formula, space group, case, functional, remark, result
MgO, Fm-3m, "Ga on Mg's site, charge 0, spin 1/2, about Oh symmetry, nucleus: Mg with 6 O at 2.10 to 2.11 Å, 2.99 Å from the atom with the most spin, mean of 12 alike", PBEsol on HSE06 geometries, this charge is never the stable one; the isotropic part lacks core polarization, A_iso(²⁵Mg) -1.78 MHz; axial component b of the ²⁵Mg hyperfine tensor (A∥ = A_iso + 2b) -0.08 MHz
"amino-functionalized (001) facet of monoclinic-phase HfO2, carrying 3.8 NH2 bridges and 3.8 OH bridges per nm²", -, "surface N atom (bonded to 2 H and Hf, and to O of the adsorbate; donating an H bond to O; 0.8 Å above the adsorbate-free surface's top heavy atom) beside intact adsorbed O3, adsorbed at an areal density of 0.95/nm²", r²SCAN ΔSCF on r²SCAN+rVV10 geometries, "its lab check passed, but had no case like this; the surface is metastable, as it has a lower form; at best metastable, as a reacted form is lower; a bond of the surface opens", binding energy Eb of the nitrogen 1s level with respect to the vacuum level of the surface without adsorbates (calibrated to one measured line) 405.40 eV
"cleavage of the Si-N bond of SiF2-NH in ring SiF2NH(SiH2NH)3, a cluster model of silicon nitride, by HF plus H3O⁺ in water", -, "3 additional explicit water molecules, 1 M preassociated etchant, associative pathway", PBE0-D3(BJ)/SMD//B3LYP-D4, this method missed its lab check, "ΔG of the reactant complex vs. separated reactants (25 °C) 15.2 kJ/mol; ΔG‡(TS1) relative to separated reactants (Si–F formation + 2 H transfers, 25 °C) 35.7 kJ/mol; G_rel of the 1st intermediate (adduct, T = 25 °C, referenced to separated reactants) 1.6 kJ/mol; relative free energy at 25 °C of the adduct formed as the second intermediate, with the sum of the isolated reactants set to zero -16.5 kJ/mol; product-complex free energy at 25 °C, referenced to the free reactants -71.1 kJ/mol"
reaction Ni(acac)* → Ni(CH3C(O)CHC(CH2)O)* + H* on Al-terminated NiAl(100), -, acac: acetylacetonate, RPBE//rev-vdW-DF2, -, Ea from the adsorbed reactant 0.97 eV
OH⁻-induced splitting of Ge(SiH3)2F-SiH3 (SiGe model cluster) at its Ge–Si bond under aqueous conditions, -, "3 extra explicit H2O, [etchant] = 1 M, associative pathway", ωB97M-V/SMD//B3LYP-D4, this method missed its lab check; the change with temperature is unreliable; ωB97M-V's barriers for Ge and SiGe are far above those from measured etch rates, "Gibbs free energy of activation ΔG‡ at 80 °C for the greatest climb from the reactants or any previously reached minimum 106.6 kJ/mol; log10 k (Eyring, per bond, k in s⁻¹, 80 °C, 1 M etchant) -2.9"
"GaN(10-10) (one OH per top Ga, one H per top N) after HCl adsorption of 6.1 nm⁻²", -, A = 0.99 nm² per surface cell, r²SCAN+rVV10, "a rebuilt layer, which a real surface needn't reach; from a provisional projection", "⟨ICOHP⟩ of H–N bonds, added H bound to 1 N -9.22 eV; ICOBI-derived mean bond order of H–N bonds formed by added H having 1 N in the first coordination shell 0.82"
isolated slab with 8 metal-atom layers built from bulk ferroelectric Pca21 ZrO2 in the (101) orientation, -, "polar axis along c, 3 O replaced by NH on each surface per 37 Å² cell", r²SCAN on r²SCAN+rVV10 geometries, not checked against measurements; it may have no barrier to the lower form; sensitive to the arrangement of H; only metastable, E_vac(P+ face) − E_vac(P− face) -1.55 eV
vanadium nitride (V2N), P-31m, interstitial molybdenum, r²SCAN, not checked against measurements, solution energy of Mo relative to bulk Mo 6.42 eV
amorphous In-Ga mixed oxide with a molar In-to-Ga ratio of 2:1, -, pristine structure, HSE06 on r²SCAN geometries, such values missed their lab check; a learned potential made the glass, "average magnitude of the ¹⁷O quadrupole coupling constant C_Q (mean of 8 melt-quenched structures) 3.72 MHz; ¹⁷O NMR quadrupolar coupling C_Q (mean absolute value, minimum over 8 melt-quench models) 3.53 MHz; ¹⁷O ⟨abs(C_Q)⟩ (max over 8 quenched cells) 4.07 MHz; 1σ spread in mean magnitude of C_Q for ¹⁷O between 8 independently quenched samples 0.21 MHz; mean size of the quadrupole coupling C_Q of ⁷¹Ga, mean over 8 quenched samples 18.2 MHz; average magnitude of the ⁷¹Ga quadrupole coupling constant C_Q, minimum of 8 quenched samples 15.5 MHz"
4H-SiC, -, "fluorine-magnesium pair (F_i–Mg_Si), 4H polytype, charge 0, spin 1/2, on the quasi-cubic site of Si, about Cs symmetry, nucleus: C with 4 Si at 1.87 to 1.90 Å, 2.8 Å from the atom with the most spin, mean of 2 alike", HSE06, -, ¹³C hyperfine tensor eigenvalue with the smallest absolute value 7.94 MHz; principal ¹³C hyperfine coupling constant of intermediate magnitude 8.05 MHz; principal ¹³C hyperfine coupling constant of largest magnitude 24.5 MHz; core spin-polarisation contribution to the ¹³C Fermi contact term -5.72 MHz
titanium aluminum nitride (Ti2AlN), P6_3/mmc, "V_Ti–F complex, F coordinated by 1 Al and 2 Ti, vacancy formation energy included, F from HF releasing H2, removed Ti referenced to elemental Ti", r²SCAN, not checked against measurements, solution energy without ZPE correction 2.80 eV; solution energy E_sol including zero-point energy 2.76 eV
"MoO2Br2* → MoO2Br* + Br* on O-precovered, Si-terminated Mo3Si(110) (11.8 O/nm²)", -, lateral cell area: 1.35 nm², harmonic transition-state theory on rev-vdW-DF2, "this method missed its lab check on clean surfaces' barriers; the surface itself rearranges; the layer rearranges into a higher form than its reference, and a lower one may exist; the layer has a lower arrangement that the search missed; the saddle has no imaginary mode on a rigid slab", log10 k_fwd (s⁻¹) at 200 °C 8.8; log10 k_fwd (s⁻¹) at 300 °C 9.5; log10 k_fwd (s⁻¹) at 400 °C 9.9
clean Ag(111) single-crystal surface, -, "ordered monolayer of the amine C18H39N (R-NH2 → RNH2*, R = octadecyl)", r²SCAN+rVV10 on rev-vdW-DF2 geometries, "not checked against measurements; a small difference, which magnifies errors; at one density or more, not every molecule is bonded to the surface", "reaction energy ΔEr per molecule inserted into the monolayer (from 3.97 to 4.63 molecules/nm², negative if downhill) -1.7 eV; reaction energy ΔEr per molecule inserted into the monolayer (from 4.63 to 5.56 molecules/nm², negative if downhill) -2.5 eV"
cubic ZnTe, -, "boron replacing zinc, defects of charge +1, ignoring scattering from mobile carriers", HSE06 (partly with r²SCAN force constants) + T-matrix and Boltzmann transport, the same calculation in r2SCAN missed its lab check on dopants that give free carriers; the defect's scattering is probably a little low, "300 K lattice thermal conductivity at a defect density of 1E17 cm-3 17.9 W/(m·K); lattice thermal conductivity κL (300 K, 1e18 defects/cm³) 17.9 W/(m·K); kL (300 K, defect conc. 1e19 cm⁻³) 17.3 W/(m·K); lattice thermal conductivity at room temperature for a defect concentration of 1 × 10²⁰ cm⁻³ 13.8 W/(m·K); 300 K lattice thermal conductivity at a defect density of 1E21 cm-3 6.61 W/(m·K)"
amorphous Ga-Zn mixed oxide with a molar Ga-to-Zn ratio of 2:1, -, "Ga atom (bonded to 5 O; to 4 O without the defect; 3.93 Å from the defect) at an O vacancy holding one H (charge +1; as H on metal; the missing O was bonded to 2 Ga and 2 Zn; nearest metals Ga at 2.2 Å, Zn at 2.4 Å, Ga at 2.4 Å, Zn at 2.6 Å and Ga at 3.5 Å)", r²SCAN, "such values missed their lab check; a learned potential made the glass; the sign means little, as η is near 1", ⁷¹Ga quadrupolar coupling constant C_Q 14.4 MHz; electric field gradient asymmetry parameter 0.98
one Mg atom adsorbed on a monolayer of h-BN, -, -, transition-state theory on r²SCAN+rVV10, "this method missed its lab check on barriers; a barrier under about 0.01 eV isn't resolved; the prefactor is assumed, and may be tenfold off; only a scale, as the barrier is under 3 kT", Γ_hop per path in the easiest direction at 25 °C 6.2e+12 s⁻¹; Γ_hop per path in the easiest direction at 100 °C 7.8e+12 s⁻¹; Γ_hop per path in the easiest direction at 250 °C 1.1e+13 s⁻¹; Γ_hop per path in the easiest direction at 400 °C 1.4e+13 s⁻¹
second TS in the aqueous In-N bond-breaking reaction between H3PO4 and the InCl2(H2O)-NHIn(OH)2(H2O) cluster model of InN, -, "3 further explicit waters, etchant at 1 mol/L, a path on which the metal first binds the new group; at this point: In-O forms", B3LYP-D4/C-PCM, -, In-N bond distance (bond to the leaving group) 2.205 angstrom; imaginary frequency magnitude 58 cm-1; forming In–O bond distance 2.892 angstrom; angle between the forming bond and the leaving-group bond 91 degrees
amorphous In-Zn oxide (In:Zn = 2:1), -, "In atom (neighbours O at 2.13, 2.16, 2.18, 2.21 and 2.61 Å; H at 1.81 Å; nearest metal In at 3.24 Å; 1.81 Å from the defect) at interstitial H (charge -1; as H on metal; nearest metals In at 1.8 Å, In at 1.9 Å, In at 3.0 Å, In at 3.4 Å and Zn at 3.7 Å)", LAK on r²SCAN geometries, "such values missed their lab check, which had only other elements; a learned potential made the glass; usually not the lowest form at this charge; includes a lasting rearrangement of the glass", nuclear quadrupole interaction constant C_Q(¹¹⁵In) 210 MHz; electric field gradient asymmetry parameter 0.86
reaction Ti(N(CH3)2)4* → Ti(CH3NCH2)(N(CH3)2)3* + H* on Si/Ti-terminated Ti5Si3(0001), -, -, harmonic transition-state theory on optB88-vdW//rev-vdW-DF2, the same calculation in rev-vdW-DF2 missed its lab check on barriers; the program warned about an electronic state, "log10 k_fwd (s⁻¹) at 200 °C 6.3; log10 k_fwd (s⁻¹) at 300 °C 7.3; log10 k_fwd (s⁻¹) at 400 °C 8.0; log10 of the reverse rate constant in s⁻¹ at 300 °C, per site at unit coverages -2.5; log10 of the reactive uptake coefficient per gas-surface collision at T = 300 °C 0.0"
Be dissolved interstitially in low-k organosilicate glass (SiCOH) with two CH3 groups for every three Si, -, "charge state 0, averaged over the lowest-energy site in each cell", HSE06 on r²SCAN geometries, not checked against measurements; the glass is a bond-switching model, E_sol (ref. free Be atom) -2.68 eV
rutile TiO2, -, "magnesium replacing titanium, total magnetic moment 0 μB for q = 0 and 1 μB for q = -1, metastable configuration at q = -1", HSE06, the same atoms are lower as another defect; one charge is never the lowest (negative U); depends on the cell's size, configuration-coordinate difference ΔQ between the q = 0 and q = -1 equilibrium geometries 1.68 amu^½ Å; largest atomic displacement between the 0 and -1 charge states 0.12 angstrom
O3 adsorbed on bare β-Si3N4(10-10), -, "coverage 0.76 per nm², intact", r²SCAN+rVV10, a bond of the surface opens, net QTAIM charge of the adsorbate -1.68 e; adsorption-induced vacuum level shift 0.10 eV
surface reaction NH3_ads → NH2_ads + H_ads on Ir(111) with 9.7 × 10¹⁴ cm⁻² of preadsorbed O, -, lateral cell area: 1.03 nm², harmonic transition-state theory on r²SCAN+rVV10//rev-vdW-DF2, "the same calculation in rev-vdW-DF2 missed its lab check on clean surfaces' barriers; the barrier may be too high, as the path starts above the reactants' lowest state; the layer rearranges into a higher form than its reference, and a lower one may exist; the search may have missed a lower arrangement of the layer", "log10 of the reactive sticking coefficient at 300 °C, neglecting site blocking by the layer -7.5"
monoclinic Ga2O3, -, "molybdenum replacing gallium, charge +2, spin 1/2, on the Ga site with 6 O at a mean 2.00 Å, about Cs symmetry, nucleus: Ga with 4 O at 1.81 to 1.89 Å, 3.37 Å from the atom with the most spin, mean of 2 alike", PBEsol on HSE06 geometries, the isotropic part lacks core polarization, isotropic hyperfine parameter a(⁶⁹Ga) 96.3 MHz; axial hyperfine coupling constant b of ⁶⁹Ga (with A∥ = a + 2b) 4.31 MHz